Computed values

Calculations on gaseous NiMe2(cod) (name: (1,5-cyclooctadiene)dimethylnickel) with binary-encounter-Bethe (BEB) theory on G0W0 levels//ωB97X-D3(BJ) (remark: not checked against measurements) yield a σ_ion (total, electron impact, 8 eV) of 0.117 Å², a σ_ion (total, electron impact, 10 eV) of 0.941 Å², a σ_ion (total, electron impact, 12 eV) of 2.05 Å², a σ_ion (total, electron impact, 15 eV) of 5.41 Å², a σ_ion (total, electron impact, 20 eV) of 12.1 Å² and a σ_ion (total, electron impact, 30 eV) of 22.1 Å².
Calculations on gaseous Ru(allyl)(cod) (name: (allyl)(1,5-cyclooctadiene)ruthenium) with binary-encounter-Bethe (BEB) theory on Hartree-Fock orbitals with an ωB97M-V threshold (remark: not checked against measurements) yield a σ_ion (total, electron impact, 8 eV) of 0.133 Å².
With binary-encounter-Bethe (BEB) theory on G0W0 levels//ωB97X-D3(BJ), we obtain for gaseous Zn(EtCp)2 (name: bis(ethylcyclopentadienyl)zinc) (remark: not checked against measurements) a σ_ion (total, electron impact, 8 eV) of 0.109 Å², a σ_ion (total, electron impact, 10 eV) of 1.41 Å², a σ_ion (total, electron impact, 12 eV) of 2.96 Å², a σ_ion (total, electron impact, 15 eV) of 7.14 Å², a σ_ion (total, electron impact, 20 eV) of 15.2 Å² and a σ_ion (total, electron impact, 30 eV) of 26.9 Å².
With binary-encounter-Bethe (BEB) theory on G0W0 levels//ωB97X-D3(BJ), we obtain for gaseous Ni(CO)2(PH3) (name: dicarbonyl(phosphine)nickel) (remark: not checked against measurements) a σ_ion (total, electron impact, 8 eV) of 0.0533 Å², a σ_ion (total, electron impact, 10 eV) of 0.653 Å², a σ_ion (total, electron impact, 12 eV) of 1.25 Å², a σ_ion (total, electron impact, 15 eV) of 2.29 Å², a σ_ion (total, electron impact, 20 eV) of 5.13 Å² and a σ_ion (total, electron impact, 30 eV) of 9.63 Å².
With binary-encounter-Bethe (BEB) theory on Hartree-Fock orbitals with an ωB97M-V threshold, we obtain for gaseous SeMe(NiPr2) (name: (diisopropylamido)(methyl)selenium) (remark: not checked against measurements) a σ_ion (total, electron impact, 8 eV) of 0.0352 Å², a σ_ion (total, electron impact, 10 eV) of 0.780 Å², a σ_ion (total, electron impact, 12 eV) of 1.65 Å², a σ_ion (total, electron impact, 15 eV) of 3.80 Å², a σ_ion (total, electron impact, 20 eV) of 9.29 Å² and a σ_ion (total, electron impact, 30 eV) of 17.4 Å².
Calculations on gaseous YCl2(NiPr2) (name: dichloro(diisopropylamido)yttrium) with binary-encounter-Bethe (BEB) theory on Hartree-Fock orbitals with an ωB97M-V threshold (remark: not checked against measurements) yield a σ_ion (total, electron impact, 8 eV) of 0.00541 Å², a σ_ion (total, electron impact, 10 eV) of 0.400 Å², a σ_ion (total, electron impact, 12 eV) of 0.888 Å², a σ_ion (total, electron impact, 15 eV) of 3.63 Å², a σ_ion (total, electron impact, 20 eV) of 9.68 Å² and a σ_ion (total, electron impact, 30 eV) of 18.4 Å².
With binary-encounter-Bethe (BEB) theory on G0W0 levels//ωB97X-D3(BJ), we obtain for gaseous BMe(NMe2) (name: (dimethylamido)(methyl)boron) (remark: not checked against measurements) a σ_ion (total, electron impact, 8 eV) of 0.122 Å², a σ_ion (total, electron impact, 10 eV) of 0.476 Å², a σ_ion (total, electron impact, 12 eV) of 1.00 Å², a σ_ion (total, electron impact, 15 eV) of 2.17 Å², a σ_ion (total, electron impact, 20 eV) of 5.22 Å² and a σ_ion (total, electron impact, 30 eV) of 9.66 Å².
With binary-encounter-Bethe (BEB) theory on G0W0 levels//ωB97X-D3(BJ), we obtain for gaseous WMe4 (name: tetramethyltungsten) (remark: not checked against measurements) a σ_ion (total, electron impact, 8 eV) of 0.274 Å², a σ_ion (total, electron impact, 10 eV) of 0.776 Å², a σ_ion (total, electron impact, 12 eV) of 1.95 Å², a σ_ion (total, electron impact, 15 eV) of 4.50 Å², a σ_ion (total, electron impact, 20 eV) of 9.40 Å² and a σ_ion (total, electron impact, 30 eV) of 15.7 Å².
Calculations on gaseous Hf(NMe2)4 (name: tetrakis(dimethylamido)hafnium (TDMAH)) with binary-encounter-Bethe (BEB) theory on G0W0 levels//ωB97X-D3(BJ) (remark: not checked against measurements) yield a σ_ion (total, electron impact, 8 eV) of 0.0735 Å², a σ_ion (total, electron impact, 10 eV) of 1.50 Å², a σ_ion (total, electron impact, 12 eV) of 3.33 Å², a σ_ion (total, electron impact, 15 eV) of 7.26 Å², a σ_ion (total, electron impact, 20 eV) of 16.3 Å² and a σ_ion (total, electron impact, 30 eV) of 28.9 Å².
Calculations on gaseous Sc(NMe2)3 (name: tris(dimethylamido)scandium) with binary-encounter-Bethe (BEB) theory on G0W0 levels//ωB97X-D3(BJ) (remark: not checked against measurements) yield a σ_ion (total, electron impact, 8 eV) of 0.0471 Å², a σ_ion (total, electron impact, 10 eV) of 1.22 Å², a σ_ion (total, electron impact, 12 eV) of 2.72 Å², a σ_ion (total, electron impact, 15 eV) of 5.77 Å², a σ_ion (total, electron impact, 20 eV) of 12.6 Å² and a σ_ion (total, electron impact, 30 eV) of 22.1 Å².
With binary-encounter-Bethe (BEB) theory on G0W0 levels//ωB97X-D3(BJ), we obtain for gaseous La(iPr-fmd)2 (name: bis(N,N'-diisopropylformamidinato)lanthanum) (remark: not checked against measurements) a σ_ion (total, electron impact, 8 eV) of 3.05 Å², a σ_ion (total, electron impact, 10 eV) of 4.79 Å², a σ_ion (total, electron impact, 12 eV) of 6.94 Å², a σ_ion (total, electron impact, 15 eV) of 12.7 Å², a σ_ion (total, electron impact, 20 eV) of 24.4 Å² and a σ_ion (total, electron impact, 30 eV) of 41.1 Å².
Calculations on gaseous ScMe (name: methylscandium) with binary-encounter-Bethe (BEB) theory on Hartree-Fock orbitals with an ωB97M-V threshold (remark: not checked against measurements; its ionization threshold is unsure; spin-contaminated) yield a σ_ion (total, electron impact, 8 eV) of 1.08 Å², a σ_ion (total, electron impact, 10 eV) of 2.08 Å², a σ_ion (total, electron impact, 12 eV) of 3.06 Å² and a σ_ion (total, electron impact, 15 eV) of 4.30 Å².
Calculations on gaseous CH2NHMe (name: methylaminomethyl radical) with binary-encounter-Bethe (BEB) theory on G0W0 levels//ωB97X-D3(BJ) (remark: not checked against measurements) yield a σ_ion (total, electron impact, 8 eV) of 0.195 Å², a σ_ion (total, electron impact, 10 eV) of 0.482 Å², a σ_ion (total, electron impact, 12 eV) of 0.824 Å², a σ_ion (total, electron impact, 15 eV) of 1.53 Å², a σ_ion (total, electron impact, 20 eV) of 3.29 Å² and a σ_ion (total, electron impact, 30 eV) of 6.00 Å².
Calculations on gaseous In(allyl)3 (name: tris(allyl)indium) with binary-encounter-Bethe (BEB) theory on G0W0 levels//ωB97X-D3(BJ) (remark: not checked against measurements) yield a σ_ion (total, electron impact, 8 eV) of 0.000830 Å², a σ_ion (total, electron impact, 10 eV) of 0.984 Å², a σ_ion (total, electron impact, 12 eV) of 2.36 Å², a σ_ion (total, electron impact, 15 eV) of 5.69 Å², a σ_ion (total, electron impact, 20 eV) of 12.1 Å² and a σ_ion (total, electron impact, 30 eV) of 21.3 Å².
With binary-encounter-Bethe (BEB) theory on G0W0 levels//ωB97X-D3(BJ), we obtain for gaseous Cu(CO)3 (name: tricarbonylcopper) (remark: not checked against measurements) a σ_ion (total, electron impact, 8 eV) of 0.437 Å², a σ_ion (total, electron impact, 10 eV) of 0.808 Å², a σ_ion (total, electron impact, 12 eV) of 1.23 Å², a σ_ion (total, electron impact, 15 eV) of 1.93 Å², a σ_ion (total, electron impact, 20 eV) of 3.89 Å² and a σ_ion (total, electron impact, 30 eV) of 7.53 Å².
With binary-encounter-Bethe (BEB) theory on G0W0 levels//ωB97X-D3(BJ), we obtain for gaseous Rh(acac)(C2H4)2 (name: (acetylacetonato)bis(ethylene)rhodium) (remark: not checked against measurements) a σ_ion (total, electron impact, 8 eV) of 0.0768 Å², a σ_ion (total, electron impact, 10 eV) of 1.21 Å², a σ_ion (total, electron impact, 12 eV) of 3.03 Å², a σ_ion (total, electron impact, 15 eV) of 6.71 Å², a σ_ion (total, electron impact, 20 eV) of 14.2 Å² and a σ_ion (total, electron impact, 30 eV) of 25.0 Å².
With binary-encounter-Bethe (BEB) theory on G0W0 levels//ωB97X-D3(BJ), we obtain for gaseous FeH (name: iron monohydride) (remark: not checked against measurements) a σ_ion (total, electron impact, 8 eV) of 0.100 Å², a σ_ion (total, electron impact, 10 eV) of 0.382 Å², a σ_ion (total, electron impact, 12 eV) of 0.840 Å², a σ_ion (total, electron impact, 15 eV) of 1.61 Å², a σ_ion (total, electron impact, 20 eV) of 2.61 Å² and a σ_ion (total, electron impact, 30 eV) of 3.81 Å².
Calculations on gaseous Hacnac (name: 4-methylamino-3-penten-2-one) with binary-encounter-Bethe (BEB) theory on G0W0 levels//ωB97X-D3(BJ) (remark: not checked against measurements) yield a σ_ion (total, electron impact, 8 eV) of 0.00603 Å², a σ_ion (total, electron impact, 10 eV) of 0.498 Å², a σ_ion (total, electron impact, 12 eV) of 1.16 Å², a σ_ion (total, electron impact, 15 eV) of 2.73 Å², a σ_ion (total, electron impact, 20 eV) of 6.94 Å² and a σ_ion (total, electron impact, 30 eV) of 13.3 Å².
Calculations on gaseous Ga(SiH3)2 (name: bis(silyl)gallium) with binary-encounter-Bethe (BEB) theory on G0W0 levels//ωB97X-D3(BJ) (remark: not checked against measurements) yield a σ_ion (total, electron impact, 8 eV) of 0.157 Å², a σ_ion (total, electron impact, 10 eV) of 0.713 Å², a σ_ion (total, electron impact, 12 eV) of 1.48 Å², a σ_ion (total, electron impact, 15 eV) of 3.65 Å², a σ_ion (total, electron impact, 20 eV) of 7.11 Å² and a σ_ion (total, electron impact, 30 eV) of 11.2 Å².
With binary-encounter-Bethe (BEB) theory on G0W0 levels//ωB97X-D3(BJ), we obtain for gaseous Mo(C4H6) (name: (butadiene)molybdenum) (remark: not checked against measurements; a ground state's spin is unsure) a σ_ion (total, electron impact, 8 eV) of 0.909 Å², a σ_ion (total, electron impact, 10 eV) of 2.54 Å², a σ_ion (total, electron impact, 12 eV) of 4.29 Å², a σ_ion (total, electron impact, 15 eV) of 7.08 Å², a σ_ion (total, electron impact, 20 eV) of 11.2 Å² and a σ_ion (total, electron impact, 30 eV) of 16.4 Å².
Calculations on gaseous TePh2 (name: diphenyltellurium) with binary-encounter-Bethe (BEB) theory on Hartree-Fock orbitals with an ωB97M-V threshold (remark: not checked against measurements) yield a σ_ion (total, electron impact, 8 eV) of 0.206 Å², a σ_ion (total, electron impact, 10 eV) of 1.30 Å², a σ_ion (total, electron impact, 12 eV) of 3.41 Å², a σ_ion (total, electron impact, 15 eV) of 6.86 Å², a σ_ion (total, electron impact, 20 eV) of 13.0 Å² and a σ_ion (total, electron impact, 30 eV) of 21.8 Å².
With binary-encounter-Bethe (BEB) theory on G0W0 levels//ωB97X-D3(BJ), we obtain for gaseous Ti(NHMe)(NMe2)3 (name: tris(dimethylamido)(methylamido)titanium) (remark: not checked against measurements) a σ_ion (total, electron impact, 8 eV) of 0.0526 Å², a σ_ion (total, electron impact, 10 eV) of 1.34 Å², a σ_ion (total, electron impact, 12 eV) of 3.03 Å², a σ_ion (total, electron impact, 15 eV) of 6.64 Å², a σ_ion (total, electron impact, 20 eV) of 14.8 Å² and a σ_ion (total, electron impact, 30 eV) of 26.3 Å².
With binary-encounter-Bethe (BEB) theory on G0W0 levels//ωB97X-D3(BJ), we obtain for gaseous Y(MeCp) (name: (methylcyclopentadienyl)yttrium) (remark: not checked against measurements; a ground state's spin is unsure) a σ_ion (total, electron impact, 8 eV) of 2.63 Å², a σ_ion (total, electron impact, 10 eV) of 4.50 Å², a σ_ion (total, electron impact, 12 eV) of 6.26 Å², a σ_ion (total, electron impact, 15 eV) of 8.75 Å², a σ_ion (total, electron impact, 20 eV) of 12.9 Å² and a σ_ion (total, electron impact, 30 eV) of 18.0 Å².
Calculations on gaseous TaCl3(NH2) (name: amidotrichlorotantalum) with binary-encounter-Bethe (BEB) theory on G0W0 levels//ωB97X-D3(BJ) (remark: not checked against measurements) yield a σ_ion (total, electron impact, 8 eV) of 0.124 Å², a σ_ion (total, electron impact, 10 eV) of 0.379 Å², a σ_ion (total, electron impact, 12 eV) of 0.754 Å², a σ_ion (total, electron impact, 15 eV) of 3.16 Å², a σ_ion (total, electron impact, 20 eV) of 7.60 Å² and a σ_ion (total, electron impact, 30 eV) of 13.2 Å².